Computed values

Compound; Case; Functional; Remark; Result
reaction SiCH3* + H* → CH4* + Si* on Co/Si-terminated CoSi2(110); -; harmonic transition-state theory on rev-vdW-DF2; this method missed its lab check on barriers; "common logarithm of the rate constant of the forward reaction in s⁻¹ per site, at 200 °C and unit coverages -8.8; common logarithm of the rate constant of the forward reaction in s⁻¹ per site, at 300 °C and unit coverages -4.9; common logarithm of the rate constant of the forward reaction in s⁻¹ per site, at 400 °C and unit coverages -2.2; log10 of the reverse reaction rate per site in s⁻¹ at unit coverages and 300 °C -1.4"
reaction Rh(hfac)(CO)2* → Rh(hfac)(CO)* + CO* on Rh(211) precovered with 5.6 NH per nm²; 1.78 nm² cell, hfac: hexafluoroacetylacetonate; harmonic transition-state theory on r²SCAN+rVV10//rev-vdW-DF2; "the same calculation in rev-vdW-DF2 missed its lab check on clean surfaces' barriers; the slab's lower magnetic state isn't used; may be too fast, as any rise to the separated fragments isn't counted"; "log10 k_fwd (s⁻¹) at 200 °C 10.4; log10 k_fwd (s⁻¹) at 300 °C 11.0; log10 k_fwd (s⁻¹) at 400 °C 11.5; log10 of the unblocked reaction probability per gas-surface encounter at 300 °C (no blocking by the layer) 0.0"
H2* dissociation to 2 H* on Al3Ta(110) (Al-terminated, 10.0 C/nm² precoverage); slab area 1.4 × 10⁻¹⁴ cm² per cell; harmonic transition-state theory on rev-vdW-DF2; "this method missed its lab check on clean surfaces' barriers; the surface itself rearranges; the layer rearranges into a lower form than its reference; counts from the reactant's rearranged layer; may include a further rebuilding of the surface; a lower path may have been missed"; "log10 k_fwd (s⁻¹) at 200 °C 6.2; log10 k_fwd (s⁻¹) at 300 °C 6.8; log10 k_fwd (s⁻¹) at 400 °C 7.1"
reaction Ru(cymene)(tmm)* + O* → Ru(cyclo[C(C(CH3)2)CHCHC(CH3)CHCH])(tmm)* + OH* on Ru(0001) precovered with 5.0 O per nm²; 1.59 nm² cell, cymene: p-cymene, tmm: trimethylenemethane; harmonic transition-state theory on RPBE//rev-vdW-DF2; may be too fast, as any rise to the separated fragments isn't counted; "common logarithm of the rate constant of the forward reaction in s⁻¹ per site, at 200 °C and unit coverages 13.0; common logarithm of the rate constant of the forward reaction in s⁻¹ per site, at 300 °C and unit coverages 13.1; common logarithm of the rate constant of the forward reaction in s⁻¹ per site, at 400 °C and unit coverages 13.1"
elementary step *Al(CH3)2 + *NiCl2 → *Al(CH3)2Cl + *NiCl on the Ni(111) surface; -; harmonic transition-state theory on optB88-vdW//rev-vdW-DF2; "the same calculation in rev-vdW-DF2 missed its lab check on barriers; only an estimate, as no saddle converged"; "common logarithm of the rate constant of the forward reaction in s⁻¹ per site, at 200 °C and unit coverages 8.7; common logarithm of the rate constant of the forward reaction in s⁻¹ per site, at 300 °C and unit coverages 9.3; common logarithm of the rate constant of the forward reaction in s⁻¹ per site, at 400 °C and unit coverages 9.8"
C2H6* → C2H5* + H* step on Al-terminated D0₂₃-ZrAl3(110); -; harmonic transition-state theory on rev-vdW-DF2; this method missed its lab check on barriers; "log10 k_fwd (s⁻¹) at 200 °C -1.3; log10 k_fwd (s⁻¹) at 300 °C 0.9; log10 k_fwd (s⁻¹) at 400 °C 2.4; log10 of the reverse reaction rate per site in s⁻¹ at unit coverages and 300 °C 2.7; log10 of the reactive uptake coefficient per gas-surface collision at T = 300 °C -11.1"
reaction RuCp2* + H* → Ru(Cp)* + CpH* on Al-terminated RuAl(100) precovered with 16.1 H per nm²; slab area 1.61 × 10⁻¹⁴ cm² per cell; harmonic transition-state theory on rev-vdW-DF2; "this method missed its lab check on clean surfaces' barriers; the layer rearranges into a higher form than its reference, and a lower one may exist; DFT didn't follow the whole path; may be too fast, as any rise to the separated fragments isn't counted"; "common logarithm of the rate constant of the forward reaction in s⁻¹ per site, at 200 °C and unit coverages -3.1; common logarithm of the rate constant of the forward reaction in s⁻¹ per site, at 300 °C and unit coverages -0.4; common logarithm of the rate constant of the forward reaction in s⁻¹ per site, at 400 °C and unit coverages 1.5"
SiHF2* → SiF2* + H* on Ir(100); -; harmonic transition-state theory on rev-vdW-DF2; "this method missed its lab check on barriers; the saddle is mainly another motion than the bond's breaking"; "log10 k_fwd (s⁻¹) at 200 °C 12.1; log10 k_fwd (s⁻¹) at 300 °C 12.1; log10 k_fwd (s⁻¹) at 400 °C 12.2; log10 of the reverse reaction rate per site in s⁻¹ at unit coverages and 300 °C 1.1"
the reaction MoF5* → MoF4* + F* on Mo(110) precovered with 10.7 F per nm²; 1.12 nm² cell; harmonic transition-state theory on RPBE//rev-vdW-DF2; "the layer rearranges into a higher form than its reference, and a lower one may exist; an adsorbed state may be short-lived; it may split as it lands; the layer has a lower arrangement that the search missed; may be too fast, as any rise to the separated fragments isn't counted"; "log10 k_fwd (s⁻¹) at 200 °C 10.0; log10 k_fwd (s⁻¹) at 300 °C 10.4; log10 k_fwd (s⁻¹) at 400 °C 10.7"
CHNH* → CNH* + H* step on a η2-CuAl(001) slab with Al/Cu termination, Miller indices referred to axes b < c < a; -; harmonic transition-state theory on RPBE//rev-vdW-DF2; -; "log10 k_fwd (s⁻¹) at 200 °C -5.3; log10 k_fwd (s⁻¹) at 300 °C -2.1; log10 k_fwd (s⁻¹) at 400 °C 0.2; log10 of the reverse reaction rate per site in s⁻¹ at unit coverages and 300 °C 8.7"
MoBr4* + H* → MoBr3* + HBr* on Si-terminated Mo3Si(110) with a H precoverage of 14.8 per nm²; slab area 1.35 × 10⁻¹⁴ cm² per cell; harmonic transition-state theory on rev-vdW-DF2; "this method missed its lab check on clean surfaces' barriers; the layer rearranges into a higher form than its reference, and a lower one may exist; an adsorbed state may be short-lived; the barrier may be too high, as the path starts above the reactants' lowest state; may be too fast, as any rise to the separated fragments isn't counted"; "common logarithm of the rate constant of the forward reaction in s⁻¹ per site, at 200 °C and unit coverages -7.8; common logarithm of the rate constant of the forward reaction in s⁻¹ per site, at 300 °C and unit coverages -4.1; common logarithm of the rate constant of the forward reaction in s⁻¹ per site, at 400 °C and unit coverages -1.5"
the reaction HfHCp(NH)* → HfH(NH)* + (Cp)* on Hf/N-terminated HfN(100); -; harmonic transition-state theory on RPBE//rev-vdW-DF2; "the saddle has no imaginary mode on a rigid slab; a much lower path may exist; DFT didn't follow the whole path"; "log10 k_fwd (s⁻¹) at 200 °C -7.1; log10 k_fwd (s⁻¹) at 300 °C -3.6; log10 k_fwd (s⁻¹) at 400 °C -1.1; log10 of the reverse reaction rate per site in s⁻¹ at unit coverages and 300 °C 6.3"
reaction Rh(CH2CHCH2)(CO)2* → Rh(CO)2* + CH2CHCH2* on Si-terminated MnP-type RhSi(011) (axes b < a < c) precovered with 3.8 CH2CHCH2 per nm²; slab area 1.58 × 10⁻¹⁴ cm² per cell; harmonic transition-state theory on optB88-vdW//rev-vdW-DF2; "the same calculation in rev-vdW-DF2 missed its lab check on clean surfaces' barriers; the layer has a lower arrangement that the search missed; the saddle has no imaginary mode on a rigid slab; the surface itself rearranges; may be too fast, as any rise to the separated fragments isn't counted"; "log10 k_fwd (s⁻¹) at 200 °C 11.4; log10 k_fwd (s⁻¹) at 300 °C 12.0; log10 k_fwd (s⁻¹) at 400 °C 12.4"
the reaction CH2OH* → CH2* + OH* on Si-terminated ZrSi2(021) (axes c < a < b); -; harmonic transition-state theory on RPBE//rev-vdW-DF2; -; "log10 k_fwd (s⁻¹) at 200 °C 3.1; log10 k_fwd (s⁻¹) at 300 °C 5.0; log10 k_fwd (s⁻¹) at 400 °C 6.3; log10 of the reverse reaction rate per site in s⁻¹ at unit coverages and 300 °C -6.3"
reaction of adsorbed NiHCl with adsorbed H to form adsorbed NiCl and adsorbed H2 on the Al-terminated (100) facet of NiAl; -; harmonic transition-state theory on RPBE//rev-vdW-DF2; no saddle was found on the path; "common logarithm of the rate constant of the forward reaction in s⁻¹ per site, at 200 °C and unit coverages 5.7; common logarithm of the rate constant of the forward reaction in s⁻¹ per site, at 300 °C and unit coverages 7.7; common logarithm of the rate constant of the forward reaction in s⁻¹ per site, at 400 °C and unit coverages 9.1; log10 of the reverse reaction rate per site in s⁻¹ at unit coverages and 300 °C 12.6"
reaction Al(dmap)Cl2* → AlCl2* + dmap* on Al/Cu-terminated θ-CuAl2(101); dmap: 1-dimethylamino-2-propoxide; harmonic transition-state theory on RPBE//rev-vdW-DF2; -; "log10 k_fwd (s⁻¹) at 200 °C 0.2; log10 k_fwd (s⁻¹) at 300 °C 2.6; log10 k_fwd (s⁻¹) at 400 °C 4.3; log10 of the reverse reaction rate per site in s⁻¹ at unit coverages and 300 °C 7.3; log10 of the reactive uptake coefficient per gas-surface collision at T = 300 °C -13.4"
the reaction Al(C2H5)2(Cp)* → Al(C2H5)2* + (Cp)* on Al/Rh-terminated RhAl(110); -; harmonic transition-state theory on RPBE//rev-vdW-DF2; an adsorbate's ring lies on the surface, and has nearly left its metal; "log10 k_fwd (s⁻¹) at 200 °C 8.9; log10 k_fwd (s⁻¹) at 300 °C 9.9; log10 k_fwd (s⁻¹) at 400 °C 10.6"
step H2* + Cl* → HCl* + H* on Al/Ir-terminated IrAl(110) at a pre-existing Cl coverage of 7.8 per nm²; slab area 1.02 × 10⁻¹⁴ cm² per cell; harmonic transition-state theory on r²SCAN+rVV10//rev-vdW-DF2; "the same calculation in rev-vdW-DF2 missed its lab check on clean surfaces' barriers; the layer rearranges into a higher form than its reference, and a lower one may exist"; "common logarithm of the rate constant of the forward reaction in s⁻¹ per site, at 200 °C and unit coverages 0.1; common logarithm of the rate constant of the forward reaction in s⁻¹ per site, at 300 °C and unit coverages 1.6; common logarithm of the rate constant of the forward reaction in s⁻¹ per site, at 400 °C and unit coverages 2.7; log10 of the reverse reaction rate per site in s⁻¹ at unit coverages and 300 °C -2.2"
reaction SiH3N(CH3)2* → N(CH3)2* + SiH3* on Si-terminated tetragonal MoSi2(112) precovered with 4.0 N(CH3)2 per nm²; slab area 1.24 × 10⁻¹⁴ cm² per cell; harmonic transition-state theory on RPBE//rev-vdW-DF2; "the surface itself rearranges; DFT didn't follow the whole path; may be too fast, as any rise to the separated fragments isn't counted; the reactant is unbound in this method, so this means little"; "log10 k_fwd (s⁻¹) at 200 °C -25.1; log10 k_fwd (s⁻¹) at 300 °C -19.0; log10 k_fwd (s⁻¹) at 400 °C -14.7"
the reaction SiH3Cl* → SiH3* + Cl* on Si-terminated NiSi2(111) precovered with 9.5 Cl per nm²; 1.15 nm² cell; harmonic transition-state theory on rev-vdW-DF2; "this method missed its lab check on clean surfaces' barriers; the surface itself rearranges; the layer rearranges into a higher form than its reference, and a lower one may exist"; "log10 k_fwd (s⁻¹) at 200 °C -20.8; log10 k_fwd (s⁻¹) at 300 °C -15.3; log10 k_fwd (s⁻¹) at 400 °C -11.5; log10 of the reverse reaction rate per site in s⁻¹ at unit coverages and 300 °C -2.3; log10 of the unblocked reaction probability per gas-surface encounter at 300 °C (no blocking by the layer) -28.1"
reaction Mo(N(CH3)2)4* → Mo(CH3NCH2)(N(CH3)2)3* + H* on Si-terminated Mo5Si3(110); -; harmonic transition-state theory on optB88-vdW//rev-vdW-DF2; the same calculation in rev-vdW-DF2 missed its lab check on barriers; "log10 k_fwd (s⁻¹) at 200 °C 3.5; log10 k_fwd (s⁻¹) at 300 °C 5.2; log10 k_fwd (s⁻¹) at 400 °C 6.4; log10 of the reverse reaction rate per site in s⁻¹ at unit coverages and 300 °C 3.4; log10 of the reactive uptake coefficient per gas-surface collision at T = 300 °C 0.0"
reaction Pt(CH3)2(Cp)* → Pt(CH3)2* + (Cp)* on Si-terminated PtSi(011) (axes b < a < c); -; harmonic transition-state theory on optB88-vdW//rev-vdW-DF2; "the same calculation in rev-vdW-DF2 missed its lab check on barriers; the barrier may be too low, as DFT didn't follow the whole path"; "log10 k_fwd (s⁻¹) at 200 °C 10.2; log10 k_fwd (s⁻¹) at 300 °C 10.7; log10 k_fwd (s⁻¹) at 400 °C 11.1"
cyclo[C(O)CH2CH2CHCHCH2CH2CH]* → cyclo[C(O)CH2CH2CCHCH2CH2CH]* + H* on Pt(111); -; harmonic transition-state theory on RPBE//rev-vdW-DF2; -; "log10 k_fwd (s⁻¹) at 200 °C 5.5; log10 k_fwd (s⁻¹) at 300 °C 6.8; log10 k_fwd (s⁻¹) at 400 °C 7.8; log10 of the reverse reaction rate per site in s⁻¹ at unit coverages and 300 °C 6.7"
reaction Ti(N(CH3)2)2Cl2* → Ti(N(CH3)2)Cl2* + N(CH3)2* on Al-terminated Al3Ti(110) precovered with 2.9 CH3CH(CH2)CH3 per nm²; slab area 1.4 × 10⁻¹⁴ cm² per cell; harmonic transition-state theory on rev-vdW-DF2; "this method missed its lab check on clean surfaces' barriers; the layer rearranges into a higher form than its reference, and a lower one may exist; the search may have missed a lower arrangement of the layer; may be too fast, as any rise to the separated fragments isn't counted"; "log10 k_fwd (s⁻¹) at 200 °C 6.0; log10 k_fwd (s⁻¹) at 300 °C 7.3; log10 k_fwd (s⁻¹) at 400 °C 8.3; log10 of the unblocked reaction probability per gas-surface encounter at 300 °C (no blocking by the layer) -6.9"
reaction Al(CH3CH(CH2)CH3)2(dmap)* → Al(CH3CH(CH2)CH3)(dmap)* + CH3CH(CH2)CH3* on Al-terminated Ni2Al3(10-11); dmap: 1-dimethylamino-2-propoxide; harmonic transition-state theory on optB88-vdW//rev-vdW-DF2; the same calculation in rev-vdW-DF2 missed its lab check on barriers; "log10 k_fwd (s⁻¹) at 200 °C 7.4; log10 k_fwd (s⁻¹) at 300 °C 8.3; log10 k_fwd (s⁻¹) at 400 °C 8.9; log10 of the reverse reaction rate per site in s⁻¹ at unit coverages and 300 °C 0.7; log10 of the reactive uptake coefficient per gas-surface collision at T = 300 °C 0.0"